DFT results

A 2D sheet of platinum diselenide (+1% in-plane uniaxial strain perpendicular to the shortest lattice vector, other dimensions fixed) was studied in HSEsol, where its electron affinity equals 4.33 eV.
A 2D sheet of Hf2ZrS6 was studied in WC, where its electron affinity equals 5.25 eV.
A 2D sheet of phosphorus was studied in DFT (LDA), where its electron affinity equals 4.57 eV.
A 2D sheet of germanium monosulfide was studied in HSE06@PBE, where its electron affinity equals 3.09 eV.
Within rSCAN, a 2D sheet of antimony telluride is found to have an electron affinity of 4.37 eV.
A sheet of SnGeSb4Te8 (+1% biaxial strain in its plane) was studied in hybrid DFT (HSE06), where its electron affinity equals 4.22 eV.
Within PBE0@PBE, a 2D sheet of HfZrSn4S12 (uniaxial strain εxx = +4%, x ∥ shortest lattice vector) is found to have an electron affinity of 4.98 eV.
Within DFT-PBEsol, a 2D sheet of BiSbSe3 (εxx = +2%, other strain components zero, x ∥ shortest lattice vector) is found to have an electron affinity of 5.17 eV.
A 2D sheet of GeSc2SeTe3 (biaxial strain ε∥ = -0.5%) was studied in HSEsol (remark: doubtful), where its electron affinity equals 4.56 eV.
Within rSCAN, a 2D sheet of Pt3SeS5 (remark: doubtful) is found to have an electron affinity of 4.75 eV.
A 2D sheet of tin diselenide was studied in revPBE, where its electron affinity equals 5.16 eV.
Within MS2, a 2D sheet of titanium disulfide is found to have an electron affinity of 6.02 eV.